First-principles data

## Pt2RuNiSi4 [Pm]
PBEsol results
average volume per atom: 13.8 Å3/atom

## monoclinic NaOH(010), 11.8 Å film
PBE+D3 results
conduction band minimum below the vacuum level: 1.02 eV

## SnO2(0001) [P3221], 14.6 Å film
MACE-MPA-0 (machine-learned potential) results
γ_surf: 0.34 J/m²

## rock-salt TiN [Fm-3m], (001) surface, 8.5 Å film
PBE results
average DOS within approximately ±0.2 eV of the Fermi level: 0.529 states/eV per atom

## SnP [P-3m1]
BLYP results
remark: doubtful: it includes the strain energy of another functional's geometry
formation enthalpy: 0.04 eV atom⁻¹

## MnBi2Se2Te2 [R3m], sheet, 2 layers
LDA results
remark: doubtful
ionization potential (IP): 5.42 eV

## 3R-MoS2 [R3m], 2D sheet, 1 layer
LDA results
cleaving energy: 0.21 J/m²

## PdCoOSe(11-20) [R3m], 7.9 Å film
PBE results
average DOS within approximately ±0.2 eV of the Fermi level: 0.741 states/eV per atom